First-principles data

r²SCAN gives Y2Ti2O5S2 [I4/mmm] a B/G of 2.10, a longitudinal wave velocity of 7.39 km s⁻¹, a shear wave velocity of 3.98 km s⁻¹, a v<sub>m</sub> of 4.45 km s⁻¹, a Debye temperature θ<sub>D</sub> of 539 K and an amorphous limit of the lattice thermal conductivity of 1.4 W/(m K).